Calculated properties

According to HSE06, Ba$_{4}$Mg$_{2}$Cd$_{2}$SbAs$_{3}$F$_{4}$ in Cmm2, no. 35 has a calculated E$_{g}$ of 1.87 eV.
At the r²SCAN+rVV10 level, Zr$_{2}$PTe$_{2}$ in P$\bar{3}$m1, no. 164 shows a mean atomic volume of 25.6 Å³ per atom.
According to r²SCAN+rVV10, Ga$_{4}$Al$_{5}$Sb$_{9}$ in P3m1, no. 156 has a shear modulus G of 33 GPa and an elastic modulus (E) of 83 GPa.
According to r²SCAN+rVV10, Cs2RaO2 in R-3m has a total magnetic moment per atom of 0.00 Bohr magnetons per atom.
At the r²SCAN+U+rVV10 level, Tl4Cu11Sn3O18 in C2/m shows a mean atomic volume of 14.5 Å³ per atom.
According to the study of doping limits (r²SCAN+rVV10, against HSE06's band edges), Pb(CO$_{3}$)$_{2}$ in R$\bar{3}$, no. 148 has a Fermi-level limit for hole doping, measured upward from the top of the valence band of 1.18 eV.
According to r2SCAN, the (001) surface of BaIr$_{3}$O$_{6}$ in Cmcm, no. 63 has a vacuum work function of 1.48 eV.
According to r²SCAN+rVV10, BaIn2Te4 in Cccm has a total magnetic moment per atom of 0.00 Bohr magnetons per atom.
At the r2SCAN level, spinel sodium molybdate shows a stabilisation energy of the self-trapped hole relative to the delocalised hole of 0.64 eV, a depth of the in-gap state of the self-trapped hole of 1.63 eV and an O-centered hole polaron level depth of 1.63 eV.
At the r²SCAN+rVV10 level, TaAg$_{3}$Po$_{4}$ in P$\bar{4}$3m, no. 215 shows a B$_{0}$ of 20 GPa.
At the r2SCAN level, ErTi$_{31}$C$_{31}$H in C2/m, no. 12 shows a density of 5.10 g/cm3, an energy above the lowest-energy combination of other phases of 28 meV atom⁻¹ and a density of states at the Fermi level of 0.17 per eV per atom.
At the r2SCAN level, the (110) surface of zinc titanium nitride in Pna2$_{1}$, no. 33 shows an ionization potential (IP) of 4.89 eV.